{"formula": "amorphous 4:1:1 indium-gallium-zinc oxide", "case": "12 Zn atoms, quenched sample no. 2, free of defects", "xc": "r2SCAN with semicore states", "remark": "such values missed their lab check; a learned potential made the glass", "mean absolute C_Q(⁶⁷Zn) (all sites) [MHz]": 31.6, "mean absolute ⁶⁷Zn C_Q of the 6 ZnO4 sites [MHz]": 29.3, "mean absolute ⁶⁷Zn C_Q of the 3 ZnO5 sites [MHz]": 25.9}
{"formula": "amorphous In-Ga-Zn oxide (In:Ga:Zn = 3:1:2)", "case": "24 Zn atoms, defect-free, quenched sample 2", "xc": "LAK on r2SCAN geometries", "remark": "such values missed their lab check; a learned potential made the glass", "mean absolute C_Q(⁶⁷Zn) (all sites) [MHz]": 19.9, "mean absolute ⁶⁷Zn C_Q of the 20 ZnO4 sites [MHz]": 19.8, "mean absolute ⁶⁷Zn C_Q of the 4 ZnO5 sites [MHz]": 20.8}
{"formula": "amorphous In-Ga-Zn oxide (In:Ga:Zn = 4:2:3)", "case": "24 Zn atoms, defect-free, quenched sample 5", "xc": "LAK on r2SCAN geometries", "remark": "such values missed their lab check; a learned potential made the glass", "mean absolute C_Q(⁶⁷Zn) (all sites) [MHz]": 21.0, "mean absolute ⁶⁷Zn C_Q of the 19 ZnO4 sites [MHz]": 21.4, "mean absolute ⁶⁷Zn C_Q of the 5 ZnO5 sites [MHz]": 19.3}
{"formula": "low-density amorphous InGaZnO4 (4.75 g/cm³)", "case": "24 Zn atoms, quenched sample no. 4, free of defects", "xc": "r2SCAN meta-GGA", "remark": "such values missed their lab check; a learned potential made the glass", "mean absolute C_Q(⁶⁷Zn) (all sites) [MHz]": 27.0, "mean absolute ⁶⁷Zn C_Q of the 22 ZnO4 sites [MHz]": 25.0}
{"formula": "amorphous 1:2:1 indium-gallium-zinc oxide", "case": "18 Zn atoms, quenched sample no. 2, free of defects", "xc": "r2SCAN with semicore states", "remark": "such values missed their lab check; a learned potential made the glass", "mean absolute C_Q(⁶⁷Zn) (all sites) [MHz]": 22.3, "mean absolute ⁶⁷Zn C_Q of the 11 ZnO4 sites [MHz]": 20.8, "mean absolute ⁶⁷Zn C_Q of the 7 ZnO5 sites [MHz]": 24.8}
{"formula": "amorphous indium-zinc oxide (1:3 In:Zn)", "case": "without defects", "xc": "LAK on r2SCAN geometries", "remark": "such values missed their lab check; a learned potential made the glass", "mean size of the quadrupole coupling C_Q of ⁶⁷Zn (highest of 4 quenched samples) [MHz]": 21.5, "scatter (1σ) of the mean size of the quadrupole coupling C_Q of ⁶⁷Zn (over 4 quenched samples) [MHz]": 0.6}
{"formula": "amorphous Ga-Zn oxide (Ga:Zn = 1:5)", "case": "60 Zn atoms, defect-free, quenched sample 2", "xc": "HSE06 on r2SCAN geometries", "remark": "such values missed their lab check; a learned potential made the glass", "mean absolute C_Q(⁶⁷Zn) (all sites) [MHz]": 23.0, "mean absolute ⁶⁷Zn C_Q of the 4 ZnO3 sites [MHz]": 54.4, "mean absolute ⁶⁷Zn C_Q of the 50 ZnO4 sites [MHz]": 21.2, "mean absolute ⁶⁷Zn C_Q of the 6 ZnO5 sites [MHz]": 17.0}